Computed values

CuRh5Ti4 in P4/mmm, point defect Au_Cu, 1 of 4 replaced by PBEsol → density of states N(E) averaged over approximately E_F ± 0.4 eV 0.850 states/eV per atom
PdAl in P213, As substituting for Pd, 1 in 16 by optB88-vdW → density of states N(E) averaged over approximately E_F ± 0.4 eV 0.224 states/eV per atom
CuAsSe in Pnma, (100) surface, 5.8 Å film by vdW-DF2 → workfunction 4.75 eV
ScZrSi in P4/nmm, neutral Zr vacancy, 24-atom cell, from the pure elements by vdW-DF3-opt1 → formation energy E_f 1.68 eV
In3Pt2PdTi3 in P-6 by PBEsol → bulk modulus K 140 GPa
B5SbAs4(11-20) surface in R3m, 3.4 Å thin film by PBEsol → valence band maximum below the vacuum level 5.26 eV
wolframite-type MgWO4 in P2/c, Bi substituting for W, 1 in 8 by HSE06 → substitution energy 8.86 eV
Rb5CuSb2 in R-3m by BLYP → calculated largest eigenvalue gap in the neighborhood of the Fermi level 0.436 eV, calculated gap between the highest occupied and lowest unoccupied levels 0.436 eV
Ru2Si(001) surface in C2/m, 16.2 Å thin film by HSE12s → calculated energy gap 0.00 eV
oP10-CrB4(001) surface, 7.1 Å thin film by PBEsol → magnetic moment per atom 0.10 μB per atom
TaV5CrGa in Pmm2 by HSE06 → volume 13.6 A^3/atom
Ge3Si3C4 in Imm2, point defect Ga_Ge (site 1 of 3), 1 of 15 replaced by LDA (remark: doubtful: it includes the strain energy of another functional's geometry) → substitution energy -0.85 eV
SrHOI in P63mc, point defect Te_I, 1 of 8 replaced by HSE06 → calculated largest eigenvalue gap in the neighborhood of the Fermi level 3.033 eV, calculated gap between the highest occupied and lowest unoccupied levels 0.000 eV, total spin moment m_s of the cell 1 Bohr magnetons, largest single-site spin moment (m_max) 0.563 Bohr magnetons
Ni4Cu3Zn in I4/mmm, In substituting for Zn, 1 in 4 by r2SCAN → substitution energy 0.10 eV
In2PdPt2Zr3Mg(010) surface in Amm2, 19.6 Å thin film by r2SCAN+SOC → density of states N(E) averaged over approximately E_F ± 0.2 eV 0.614 states/eV per atom
IrNi6Cu3Ag2 in Immm by PBEsol → mean interatomic distance between silver and its 12 nearest neighbouring atoms 2.600 angstrom